{"compound": "Sc₂PdGa₂", "space_group": "#12", "method": "r2SCAN", "first-neighbor distance r(Pd–Ga) [Å]": 2.46, "shortest Ga–Ga distance [Å]": 2.54, "first-neighbor distance r(Sc–Ga) [Å]": 2.87}